Within DFT-HSE06, Rb4Pu3HfS8 in R-3m is found to have a theoretical band gap of 0.0 eV.